DFT results

crystal, case, theory, remark, "Et − Ev (0/-1), Si₀.₇₅Ge₀.₂₅ [eV]", CTL (0/-1) depth below the Si₀.₇₅Ge₀.₂₅ CBM [eV], (0/-1) charge transition level above the VBM of amorphous SiO₂ [eV], conduction band minimum of amorphous SiO₂ minus the (0/-1) charge transition level [eV]
a Ge vacancy near the interface of SiO2 on Si0.75Ge0.25(001) strained to Si, "6.3 Å into the Si0.75Ge0.25 from interface 1, at a site bonded to 1 Ge + 3 Si", HSE06, one site in one model; this method missed its lab check, 0.37, 0.55, 4.09, 3.38